Calculated properties

α-cristobalite SiO2(101) with 4.9 single silanols per nm², etch step (*O)3Si(OH) + HF(g) + H2O(g) → (*O)2SiF(OH) + *OH + H2O(g) (HF breaking the Si-O back bond, with H2O as the proton's relay), 1.63 nm² cell
functional: RPBE//r2SCAN+rVV10
remark: r2SCAN+rVV10 missed its lab check on barriers
activation energy E_a, referenced to the adsorbed state: 1.40 eV
apparent activation barrier relative to the separated reactants: 0.65 eV
E_a,rev (from the adsorbed products): 0.24 eV

amorphous phase of In-Ga-Zn-O with 10:1:1 cation stoichiometry, O atom (bonded to 2 In and 1 Ga; 2.78 Å from the defect) at an O vacancy holding one H (charge -1; as H on metal; the missing O was bonded to 3 In; nearest metals In at 2.1 Å, In at 2.1 Å, In at 3.1 Å, In at 3.6 Å and Ga at 3.7 Å)
functional: LAK on r2SCAN geometries
remark: such values missed their lab check; a learned potential made the glass; it may ionize in a larger cell; metals trap two of the electrons, and in HSE06 such forms are almost never as stable as charge +1; includes a lasting rearrangement of the glass
C_Q(¹⁷O): 5.23 MHz

amorphous form of In2O3, In atom (neighbours O at 2.05, 2.13, 2.19 and 2.20 Å; H at 1.88 Å; nearest metal In at 3.32 Å; 1.88 Å from the defect) at an O vacancy holding one H (charge +1; as H on metal; the missing O was bonded to 3 In; nearest metals In at 2.2 Å, In at 2.2 Å, In at 2.3 Å, In at 3.8 Å and In at 3.8 Å)
functional: r2SCAN
remark: such values missed their lab check, which had only other elements; a learned potential made the glass
C_Q(¹¹⁵In): -192 MHz
EFG asymmetry parameter η: 0.24

bare Ru(0001) surface, F atom (bonded to S, and to Ru of the surface; one of 2 alike) of intact adsorbed SF4, coverage 0.99 per nm²
functional: RPBE ΔSCF on r2SCAN+rVV10 geometries
remark: not checked against measurements; at best metastable, as a reacted form is lower
F 1s CLS w.r.t. S-bound F in SF4(g) (heavy-neighbour distance 1.66 Å, adsorbate-free surface WF added): -3.99 eV

anatase TiO2 with 2 In for Ti and 1 Mo for Ti in 8 formula units, lowest arrangement found, stress-free, space group P1
functional: PBEsol
remark: not checked against measurements
lowest zone-centre optical mode frequency (24-atom cell, LO–TO splitting neglected): 45 cm^-1
maximum zone-center optical frequency ω_max for the 24-atom cell excluding LO-TO splitting: 888 cm^-1

gas-phase ion-pair formation e⁻ + SiMe3(NHSiMe3) → SiMe3⁺ + NHSiMe3⁻ + e⁻
functional: B2GP-PLYP-D3(BJ)//ωB97X-D3(BJ)
remark: not checked against measurements
thermochemical threshold at 0 K: 9.34 eV

amorphous HfSiO4 network, reaction Hf-O + H2 → Hf-H + H-O of one molecule with one Hf-O bond, at one 2.06 Å bond picked as typical, with the attacked Hf bonded to 6 O, and the leaving O to 3 Hf at angles of 111° and 115° to the bond
functional: rev-vdW-DF2 on r2SCAN+rVV10 geometries
remark: not checked against measurements; a learned potential made the glass; the search is unsure in glasses with a metal
initial-state energy (molecule next to the bond) referenced to the free gas and the bare glass: 0.06 eV

initially unpassivated InP(110) with fluorine adsorbed to an areal density of 5.4 atoms/nm², reaction F(g) → F(surface), 1.47 nm² cell
functional: HSE06//r2SCAN+rVV10
remark: r2SCAN+rVV10 missed its lab check on metals; a rebuilt layer, which a real surface needn't reach
average reaction energy from zero to this coverage: -4.14 eV

interstitial H near the interface of SiO2 on Si(110), 0.2 Å into the Si from interface 1, bonded to 1 Si at charge +1, bonded to 1 Si at charge -1
functional: HSE06
remark: one site in one model
spin-only total magnetic moment of the supercell, charge state +1: 0.00 μB
nearest-neighbour distance of the H atom (H–Si), q = +1: 1.475 angstrom
IAO charge on the hydrogen atom (q = +1): -0.09 e

HF2⁻-induced rupture of the Ge–Cl bond of Ge(OH)3-Cl in aqueous media, 3 further explicit waters, etchant at 1 mol/L, associative path
functional: LC-ωPBE-D3(BJ)/SMD//B3LYP-D4
remark: this method missed its lab check
Gibbs energy change ΔG for forming the prereaction complex from the separated reactants at 25 °C: 11.4 kJ mol⁻¹
ΔG at 25 °C from the separated reactants to the first transition state (Ge–F bond formation with hydrogen transfer): 26.7 kJ mol⁻¹
ΔG of the adduct intermediate with respect to the separate reactants at 25 °C: -0.3 kJ mol⁻¹
G_rel(TS2) at 25 °C (Ge–Cl bond rupture, isolated reactants = 0): 11.4 kJ mol⁻¹
Gibbs free energy change from the separated reactants to the product complex at 25 °C: -11.5 kJ mol⁻¹

diamond cubic silicon (Fd-3m), 300 K, relaxation-time approximation
functional: PBEsol (partly with r2SCAN force constants) + Boltzmann transport (3- and 4-phonon and isotope scattering)
phonon frequency at 10% thermal conductivity accumulation: 0.85 THz
phonon frequency at 50% thermal conductivity accumulation: 2.5 THz
phonon frequency at 90% thermal conductivity accumulation: 5.8 THz

gas-phase reaction Al(Me-amd)I2 → Al(CH3)I2 + CH3NCNCH3, Me-amd: N,N'-dimethylacetamidinate
functional: optB88-vdW//PBE0-D3(BJ)
remark: not checked against measurements
molar reaction enthalpy at 298 K: 258.6 kJ mol⁻¹

a free-standing (110) film of 10 cation layers cut from zinc blende (F-43m) AlN, indexed on a 4.4 × 4.4 × 4.4 Å cell, 2×2 cell, with 3 H2O taken up on each face per 54 Å² cell
functional: one-shot HSE06 on r2SCAN+rVV10 orbitals and geometries
remark: not checked against measurements; sensitive to the arrangement of H
change in ionization potential relative to the bare film (from the bulk VBM, averaged over both surfaces): 0.07 eV

wurtzite gallium(III) nitride, complex of an interstitial F atom and a Ga monovacancy, charge -2, atom: N with 3 Ga at 1.84 Å, 2.6 Å from the defect
functional: PBEsol ΔSCF on r2SCAN geometries
remark: such values missed their lab check
N 1s core-level shift relative to the perfect crystal: -2.21 eV

interstitial molecular O2 in amorphous indium zinc oxide (In:Zn = 1:3), at a site beside a void where it rests at charge 0 as a triplet O2 molecule, with O bonded to no metal, and O bonded to Zn at 2.30 Å, Fermi level at the conduction band minimum, against O2 gas
functional: HSE06 (relaxed in HSE06)
remark: a learned potential made the glass; not checked against measurements, and a related check on crystals missed; without dispersion; one site in one model
formation energy in charge state 0: 1.52 eV
formation energy in charge state -1: 0.93 eV
formation energy in charge state -2: 0.56 eV

reaction [Si(OH)4] + C6H6O3 ⇌ [Si(C6H5O3)(OH)3] + H2O in aqueous solution, ligand, in any protonation state: maltolate
functional: ωB97M-V/C-PCM//B3LYP-D4 with no outer waters
remark: not checked against measurements, and ωB97M-V/SMD's mean absolute error on binding constants is 8.1 log units
log K at 25 °C: -1.9

monoclinic gallia, interstitial C atom, net spin 1 μB at charge +1 and 0 μB at charge 0, in a metastable form at charge +1
functional: HSE06
remark: one charge is never the lowest (negative U); such values missed their lab check
E_rel (q = +1, from the q = 0 geometry): 1.22 eV
Huang-Rhys parameter for charge state +1, from the relaxed geometry of charge state 0: 29
effective vibrational quantum ħΩ at charge +1 along the generalized coordinate Q between charge states +1 and 0: 37 meV
E_rel (q = 0, from the q = +1 geometry): 1.32 eV
Huang-Rhys parameter for charge state 0, from the relaxed geometry of charge state +1: 28
effective vibrational quantum ħΩ at charge 0 along the generalized coordinate Q between charge states +1 and 0: 41 meV

the reaction Ta((CH3)3CNH)(NH2)* → Ta(NH2)* + (CH3)3CNH* on N-terminated ε-TaN(10-11)
functional: RPBE//rev-vdW-DF2
remark: this method puts whole depositions too far uphill
energy of reaction with all species adsorbed separately: 0.15 eV

diffusion of the Mo vacancy in bulk C11b MoSi2
functional: RPBE
remark: not checked against measurements
migration energy: 5.33 eV

dissociative electron attachment to gas-phase AlOBr yielding O⁻ and AlBr
functional: ωB97M-V//ωB97X-D3(BJ)
remark: not checked against measurements
thermochemical threshold at 0 K: 2.73 eV

gas-phase dissociative ionization e⁻ + Ir(C5Me5)(cod) → Ir(cod) + C5Me5⁺ + 2 e⁻, cod: 1,5-cyclooctadiene
functional: r2SCAN-D4//ωB97X-D3(BJ)
remark: not checked against measurements
thermochemical threshold at 0 K: 11.39 eV

low-density amorphous structure of InGaZnO4 at 5.24 grams per cubic centimetre, Ga atom (bonded to 4 O; 3.60 Å from the defect) at interstitial H (charge +1; as a hydroxyl; nearest metals Ga at 2.4 Å, Zn at 2.7 Å, Zn at 2.9 Å, Zn at 2.9 Å and Ga at 3.1 Å)
functional: LAK on r2SCAN geometries
remark: such values missed their lab check; a learned potential made the glass; the sign means little, as η is near 1
quadrupole interaction constant C_Q of the ⁷¹Ga nucleus: -10.0 MHz

diamond-cubic Ge (Fd-3m), N on Ge's site next to P on Ge's site, at the measured lattice, charge 0, atom: Ge with 1 N at 1.94 Å and 3 Ge at 2.45 to 2.53 Å, 1.9 Å from the defect
functional: PBEsol ΔSCF on r2SCAN geometries
remark: such values missed their lab check; one k-point can split like atoms by about 0.3 eV
Ge 2p core-level shift relative to the perfect crystal: 0.38 eV

gas-phase dissociation IrCp(N2)⁺ → Ir(N2)⁺ + Cp
functional: ωB97M-V//ωB97X-D3(BJ)
remark: not checked against measurements; far from the other functionals
reaction energy for dissociation at 0 K: 4.92 eV